Calculated properties

SevenNet-l3i5+D3(BJ) (machine-learned potential) run on Rb2H2S (C2/c) finished: formation enthalpy = -0.62 eV/atom
HSE run on Sr₄As₂N (I4/mmm) (remark: doubtful: it includes the strain energy of another functional's geometry) finished: formation enthalpy = -0.93 eV/atom
rVV10 run on Re₃N (P6̄m2) (remark: doubtful: it includes the strain energy of another functional's geometry) finished: formation enthalpy = 0.00 eV/atom
SevenNet-0 (machine-learned potential) run on BaSeCl (Immm) finished: formation enthalpy = -2.03 eV/atom